DFT results

r2SCAN gives a palladium-on-platinum substitution (8-fold site) in LaPt4Ga6 (P-6m2) (1 out of 12) a N(E) within ~0.4 eV of EF of 0.347 states/eV per atom.
HSE06+D3(BJ) gives a neutral platinum monovacancy (site 3 of 3) in SnPt3SSe7 (P3m1) (supercell size: 48 atoms) a N(E) within ~0.4 eV of EF of 0.224 states/eV per atom.
LDA predicts that ordered MnSi0.5Ge1.5 (Amm2) (remark: not the ground state) has a N(E) within ~0.4 eV of EF of 0.467 states/eV per atom, a spin polarization near the Fermi level of 53.01 %, a max. atomic spin moment ms of 1.052 μB, an E_MCA (positive: easy axis, negative: easy plane) of 0.011 meV per atom, a Ku of 0.143 MJ/m³ and an orbital contribution to the magnetic moment of the most magnetic element of 0.004 μB.
HSE12s gives SnNi2SeS2 (C2/m) a N(E) within ~0.4 eV of EF of 0.099 states/eV per atom.